Calculated properties

According to r2SCAN+rVV10, Pd2Te3 in R-3m has a bulk modulus of 66 GPa.

At the r2SCAN+rVV10 level, HgSn3Se7 in R-3 shows a bulk modulus of 37 GPa.

At the r2SCAN+rVV10 level, Mn(NO3)2 in Pa-3 shows a bulk modulus of 36 GPa.

At the r²SCAN level, Li6BaCa3P2N8 in P-3m1 shows a bulk modulus of 76 GPa.